Computed values

Crystal	Symmetry	Theory	Result
Mg2Ni3O8 (magnesium nickel oxide)	P63mc, #186	r2SCAN+U	mean Bader basin volume V_Bader of Mg 4.8 Å3; mean Bader basin volume V_Bader of Ni 6.7 Å3; mean Bader basin volume V_Bader of O 12.1 Å3
Mn-Ni-Ir compound MnNi2Ir6	P-1, #2	DFT-r2SCAN	mean Bader basin volume V_Bader of Mn 9.2 Å3; mean Bader basin volume V_Bader of Ni 9.9 Å3; mean Bader basin volume V_Bader of Ir 15.2 Å3
Sr6CaSn3N2	Cmmm	DFT-r2SCAN	mean Bader basin volume V_Bader of Sr 21.1 Å3; mean Bader basin volume V_Bader of Ca 15.6 Å3; mean Bader basin volume V_Bader of Sn 52.4 Å3; mean Bader basin volume V_Bader of N 21.2 Å3
BiScMoO6 (bismuth scandium molybdenum oxide)	P-31c, #163	DFT-r2SCAN	mean Bader basin volume V_Bader of Bi 17.7 Å3; mean Bader basin volume V_Bader of Sc 8.3 Å3; mean Bader basin volume V_Bader of Mo 8.5 Å3; mean Bader basin volume V_Bader of O 14.0 Å3
Sc-Mg-Ag compound ScMgAg4	Cmmm, #65	DFT-r2SCAN	mean Bader basin volume V_Bader of Sc 11.4 Å3; mean Bader basin volume V_Bader of Mg 6.2 Å3; mean Bader basin volume V_Bader of Ag 22.8 Å3
Ni5GeAs2	Immm, #71	DFT-r2SCAN	mean Bader basin volume V_Bader of Ni 10.9 Å3; mean Bader basin volume V_Bader of Ge 14.7 Å3; mean Bader basin volume V_Bader of As 15.8 Å3
ScAu2Zn2Ga	P-3m1	DFT-r2SCAN	mean Bader basin volume V_Bader of Sc 10.9 Å3; mean Bader basin volume V_Bader of Au 23.6 Å3; mean Bader basin volume V_Bader of Zn 13.4 Å3; mean Bader basin volume V_Bader of Ga 16.6 Å3
La-Ag-Au compound La2Ag3Au4	Fmmm, #69	DFT-r2SCAN	mean Bader basin volume V_Bader of La 21.4 Å3; mean Bader basin volume V_Bader of Ag 19.4 Å3; mean Bader basin volume V_Bader of Au 23.4 Å3
half-Heusler lithium zinc nitride	-	DFT-r2SCAN	mean Bader basin volume V_Bader of Li 2.7 Å3; mean Bader basin volume V_Bader of Zn 11.6 Å3; mean Bader basin volume V_Bader of N 14.5 Å3
Pd5AgAs (palladium silver arsenide)	P4/mmm, #123	DFT-r2SCAN	mean Bader basin volume V_Bader of Pd 16.5 Å3; mean Bader basin volume V_Bader of Ag 15.6 Å3; mean Bader basin volume V_Bader of As 13.7 Å3
Na3CuSe2 (sodium copper selenide)	R-3c, #167	r2SCAN+rVV10	mean Bader basin volume V_Bader of Na 10.3 Å3; mean Bader basin volume V_Bader of Cu 25.5 Å3; mean Bader basin volume V_Bader of Se 45.1 Å3
Ca-Sc-Pd-Pt compound CaScPdPt	F-43m, #216	DFT-r2SCAN	mean Bader basin volume V_Bader of Ca 11.8 Å3; mean Bader basin volume V_Bader of Sc 11.3 Å3; mean Bader basin volume V_Bader of Pd 24.4 Å3; mean Bader basin volume V_Bader of Pt 28.8 Å3
La3Au4Ge4 (lanthanum gold germanide)	C2/m, #12	DFT-r2SCAN	mean Bader basin volume V_Bader of La 22.6 Å3; mean Bader basin volume V_Bader of Au 24.8 Å3; mean Bader basin volume V_Bader of Ge 20.6 Å3
Sr4ScTi3O12 (strontium scandium titanium oxide)	Im-3m, #229	DFT-r2SCAN	mean Bader basin volume V_Bader of Sr 16.0 Å3; mean Bader basin volume V_Bader of Sc 7.7 Å3; mean Bader basin volume V_Bader of Ti 6.6 Å3; mean Bader basin volume V_Bader of O 13.0 Å3
Rb3NpF6 (rubidium neptunium fluoride)	P21/c, #14	r2SCAN+U	mean Bader basin volume V_Bader of Rb 27.0 Å3; mean Bader basin volume V_Bader of Np 19.9 Å3; mean Bader basin volume V_Bader of F 19.1 Å3
BaRhBiSb (barium rhodium bismuth antimonide)	Cmcm, #63	r2SCAN+rVV10	mean Bader basin volume V_Bader of Ba 27.6 Å3; mean Bader basin volume V_Bader of Rh 23.1 Å3; mean Bader basin volume V_Bader of Bi 26.9 Å3; mean Bader basin volume V_Bader of Sb 35.7 Å3